Simulation summary

At the HSE level, SrPt4As6 (space group R-3, rhombohedral) shows a theoretical band-gap energy of 0.79 eV. At the HSE level, GaS (gallium monosulfide) (space group Pnnm, orthorhombic) shows a theoretical band-gap energy of 2.67 eV. In experiments on GaS (phase not stated), the band gap is 2.5 eV (indirect, bulk). At the r²SCAN level, Mg2N (space group R-3m, rhombohedral) shows a theoretical band-gap energy of 0.00 eV. According to HSE, ordered SiTe0.5S1.5 (space group P2_1, monoclinic) has a theoretical band-gap energy of 3.02 eV. According to HSE, ordered Sr1.5Ca1.5PbO4 (space group R3m, rhombohedral) has a theoretical band-gap energy of 2.35 eV. At the r²SCAN level, SnSi10N14 (space group P2_1/m, monoclinic) shows a theoretical band-gap energy of 1.58 eV. At the HSE level, chalcopyrite zinc tin nitride (space group I-42d, tetragonal) shows a theoretical band-gap energy of 1.20 eV. At the HSE level, PbSn2Po3 (space group I4/mmm, tetragonal) shows a theoretical band-gap energy of 0.00 eV. According to r²SCAN, Ag6Zn2Si (space group P-62m, hexagonal) has a theoretical band-gap energy of 0.00 eV. At the HSE level, Sr2AlSbO6 (space group Fm-3m) shows a theoretical band-gap energy of 4.13 eV. According to r²SCAN, Hf2Ir (space group Fd-3m, cubic) has a theoretical band-gap energy of 0.00 eV. According to HSE, Ag2Sc3AsTe4 (space group R-3m, rhombohedral) (remark: without spin-orbit coupling) has a theoretical band-gap energy of 0.13 eV. At the r2SCAN+rVV10 level, Mg3GeSbN5 (space group P2_1, monoclinic) shows a theoretical band-gap energy of 1.96 eV. According to HSE, Sr2AlTaN4 (space group I-4) has a theoretical band-gap energy of 3.84 eV. According to r2SCANh, Tl2CdTe2 (space group Ibam, orthorhombic) has a theoretical band-gap energy of 1.54 eV. According to r2SCAN+rVV10, ordered LiGa1.5Al0.5AsTe2 (space group Cm, monoclinic) has a theoretical band-gap energy of 0.39 eV.